Computed values

Task: estimate the RPBE on r²SCAN+rVV10 geometries result for one Ag atom on free-standing monolayer h-BN with a single B vacancy, at 2% biaxial tension (remark: not checked against measurements; assumes that the spin changes freely; leaving the opening costs more).
Answer: Eb for penetration through the sheet, from the landing site 1.18 eV

Task: estimate the rev-vdW-DF2 on r²SCAN+rVV10 geometries result for one Ru atom on a free-standing GaS monolayer missing one S atom from its upper face (remark: not checked against measurements; a trap on the path costs more to leave; from below, a trap on the path costs more to leave; the highest hop lies on one face, not in the crossing; leaving the opening costs more).
Answer: ΔE‡ for downward passage through the sheet, relative to the landing site on the upper face 2.50 eV and through-sheet diffusion barrier from below, starting at the landing site 0.17 eV